Calculations on the (110) surface of MoPt2-type VPt$_2$ (slab thickness = 8.9 Å) with PET-OMat-S (machine-learned potential) yield an E$_{surf}$ of 1.89 J/m2.

Calculations on the (110) surface plane of ordered PbTe0.25S0.25Se0.5 (P4mm, #99) (6.1 Å film) with PET-MAD-S 1.6 (machine-learned potential) yield an E$_{surf}$ of 0.13 J/m2.

As measured, Pd (fcc, Fm-3m) has a mean surface energy of 2.1 J/m². With PBEsol, we obtain for the (111) surface of Pd (slab thickness = 6.8 Å) (remark: doubtful: it includes the strain energy of another functional's geometry) an E$_{surf}$ of 1.72 J/m2.

With MEAM (force field), we obtain for the (11$\bar{2}$0) surface of CoCu$_3$ (R$\bar{3}$m, no. 166) (slab thickness = 6.2 Å) an E$_{surf}$ of 1.55 J/m2.

Calculations on the (100) surface of Hf$_4$PdCd (C2/m, no. 12) (slab thickness = 17.8 Å) with PBEsol (remark: doubtful: it includes the strain energy of another functional's geometry) yield an E$_{surf}$ of 3.01 J/m2.

With PBE, we obtain for the (010) surface of TaWSi4 (Cmmm) (8.0 Å film) an E$_{surf}$ of 2.17 J/m2.

With PET-OMAD-S (machine-learned potential), we obtain for the (001) surface of rock-salt ZnO (Fm-3m) (19.2 Å film) an E$_{surf}$ of 0.68 J/m2.

With LDA, we obtain for the (0001) surface of WCoAl (P3$_1$12, no. 151) (slab thickness = 8.5 Å) an E$_{surf}$ of 2.11 J/m2.